Computed values

Within r2SCAN+rVV10//rev-vdW-DF2, CCHC(C)CHO(a) → CCHC(C)CO(a) + H(a) on the Ru(101̄1) facet (remark: not checked against measurements) is found to have a surface reaction energy ΔE, each adsorbate in its own cell of 0.04 eV.
An In atom (bonded to 6 O at 2.09 to 2.38 Å) in reduced-density amorphous InGaZnO₄ (ρ = 5.24 g cm⁻³) (pristine, quenched model 8) was studied in LAK on r2SCAN geometries (remark: such values missed their lab check, which had only other elements; a learned potential made the glass), where its indium-115 quadrupolar coupling C_Q equals 200 MHz.
Al on Si's site next to a vacancy of Si in diamond cubic Si (Fd-3m) (charge -2, spin 1/2, about C2h symmetry, nucleus: Si with 4 Si at 2.34 to 2.37 Å, 2.36 Å from the atom with the most spin, mean of 4 alike) was studied in PBEsol on HSE06 geometries, where its atomic spin population (Voronoi partitioning) equals 0.020 electrons.
Within r2SCAN+rVV10, Zn-doped monoclinic ZrO₂ (P21/c) with Zn on 3.12% of cation sites and charge-compensating vacancies on 1.56% of O sites (Zr₃₁ZnO₆₃ SQS supercell, one configuration, matched to the polar phase's (001) plane at 0% biaxial strain, own lowest-energy orientation) is found to have a theoretical density of 5.825 g/cm^3 and an effective polar vibrational mode frequency of 348 cm-1.
MoCl5 adsorbed on a full inhibitor layer of acetic acid (bound by AcOH + OH* → C2H3O2* + H2O; 0.7 per nm²) on methyl-terminated amorphous SiO₂ with residual OH (2.8 Si-CH₃ and 1.4 OH per nm²), a model of SiOCH (1.45 nm² periodic slab, gas held at 10 Pa) was studied in transition-state theory on HSE06-D3(BJ)//r2SCAN+rVV10 (remark: not checked against measurements; one patch of a glass that a learned potential made; the slab may have a lower form; with estimated vibrations), where its log10 θ_mol,eq (fractional, non-reactive) at 400 °C equals -8.6.
Within rev-vdW-DF2//r2SCAN+rVV10, amorphous HfO₂ bearing 6.7 OH per nm², with adsorbed O₃ (molecular adsorption, coverage 0.84 nm⁻²) (remark: not checked against measurements; the gap nearly closes, so it's sensitive to the cell and method; one small patch, and a learned potential made the glass) is found to have an electronic adsorption energy ΔE_ads, exothermic negative of -0.73 eV.
Within r2SCAN+rVV10, the reaction AsH3(g) → AsH2* + H* (dissociative adsorption) at the two atoms of one dimer (bare Si and bare Si) on clean silicon-terminated germanium (001) surface, 2×1 (2.56 nm² supercell) is found to have a ΔZPE‡ (transition state minus adsorbed state) of -0.09 eV, a ZPE(TS) − ZPE(separated reactants) of -0.02 eV, a ΔE_ZPE of adsorption, prior to reaction of 0.07 eV and a ZPE correction to the reaction energy, separated reactants → product of 0.07 eV.
Within PBE0-D3(BJ)//ωB97X-D3(BJ), the gas-phase dissociative ionization e⁻ + HfCp(NH2)2 → Hf(NH2)2⁺ + Cp + 2 e⁻ (remark: not checked against measurements) is found to have a thermochemical threshold Eth(0 K) of 10.46 eV.
Within r2SCAN on r2SCAN+rVV10 geometries, the reaction Si-Si + NH3 → Si-NH2 + H-Si of one molecule with one Si-Si bond in a-SiOₓ (x = 1.5, Si₄₄O₆₆ model) (at the bond with the lowest-energy activated complex found) (remark: barely checked against measurements; the glass is a bond-switching model; probably about 0.2 eV too low, to judge by coupled cluster on molecules) is found to have a reaction barrier measured from the molecule's most stable state beside the bond of 1.21 eV.
Within rev-vdW-DF2, the reaction Al(N(CH3)2)3* → Al(N(CH3)2)2* + N(CH3)2* on Al/Rh-terminated RhAl(110) precovered with 12.4 F per nm² (supercell area of 1.77 nm²) (remark: this method missed its lab check on clean surfaces' barriers; the layer has a lower arrangement that the search missed; the surface itself rearranges; the layer rearranges into a lower form than its reference; may include a further rebuilding of the surface) is found to have a TS energy vs. gas-phase reactant of -2.38 eV.
Within scalar-relativistic r2SCAN, the Li–Ag pair (neutral atoms, isolated) (lowest state found, E_int/Vnn, with Vnn the nuclear repulsion energy) (remark: not checked against measurements) is found to have an interatomic screening function at 0.1 Å separation of 0.467, an interatomic screening function at 0.125 Å separation of 0.402, an interatomic screening function at 0.15 Å separation of 0.350, an interatomic screening function at 0.2 Å separation of 0.276, an interatomic screening function at 0.25 Å separation of 0.223 and an interatomic screening function at 0.3 Å separation of 0.180.
tetragonal (P42/nmc) ZrO₂:Sc with Sc at a cation-site fraction of 12.5% and compensating V_O at an O-site fraction of 3.12% (σ = 0, single SQS configuration, Zr₂₈Sc₄O₆₂) was studied in PBEsol (remark: not checked against measurements), where its mean optical dielectric constant equals 5.48.